Computed values

Compound & Space group & Theory & Static dielectric constant \\
\hline
KNbMoO6 & P1 & DFT-r2SCAN & 38 \\